DFT results

1. spinel Er$_2$CdS$_4$, single point on the r2SCAN geometry: r2SCAN0 (remark: 4f levels left out) theoretical min. direct gap 3.07 eV [measured: band gap 1.8 eV (spinel)]